{"formula": "a regular Ge-Ge bond near the interface of GeO2 on Ge(001) (model 2)", "case": "0.3 Å into the Ge from interface 1, at a site bonded to 3 Ge + 1 O", "xc": "HISS", "remark": "one site in one model; one charge is only metastable; the same calculation in HSE06 missed its lab check", "Et − Ev (+2/0), Ge [eV]": -0.90}
{"formula": "H interstitial close to the Ge(001)/Al2O3 interface", "case": "3.9 Å from interface 1 into the Ge, upper Ge(001)–Al2O3 interface, q = +1: bonded to 2 Ge, q = -1: bonded to 1 Ge", "xc": "HSE06", "remark": "one site in one model; a metastable level; this method missed its lab check", "Et − Ev (+1/0), Ge [eV]": 0.41, "trap depth below the Ge conduction band, +1/0 transition [eV]": 0.26, "defect level (+1/0) above EV of a-Al2O3 [eV]": 2.69, "(+1/0) charge transition level below the CBM of amorphous Al2O3 [eV]": 2.75, "Et − Ev (0/-1), Ge [eV]": 0.29, "trap depth below the Ge conduction band, 0/-1 transition [eV]": 0.38}
{"formula": "V_O near the HfO2/Ge(001) interface", "case": "0.4 Å from the upper (001) face of Ge, interface 1, into amorphous HfO2", "xc": "HSE06", "remark": "one site in one model; one charge is only metastable; a nearby site is lower; a lower state of another sort isn't counted; includes a wider rearrangement of the stack; the carrier is trapped on other atoms nearby; a lower structure may be missing; a broken-symmetry spin state; this method missed its lab check", "Et − Ev (+2/+1), Ge [eV]": -0.10}
{"formula": "H interstitial close to the Ge(001)/SiO2 interface", "case": "on the a-SiO2 side, 1.0 Å from interface 2, bonds: 1 O at charge +1, 1 Ge at charge -1", "xc": "TASK", "remark": "one site in one model; its rebonding leaves an atom further out short of a bond; its depth differs with its charge; the same calculation in HSE06 missed its lab check", "Et − Ev (+1/-1), Ge [eV]": 0.40}
{"formula": "Ge vacancy near the interface of pseudomorphic Ge on Si(001)", "case": "site with 4 bonded Ge neighbours, 3.6 Å into Ge from interface 1", "xc": "HISS", "remark": "one site in one model; the same calculation in HSE06 missed its lab check", "Et − Ev (0/-1), Ge [eV]": 0.21, "Et − Ev (-1/-2), Ge [eV]": 0.49}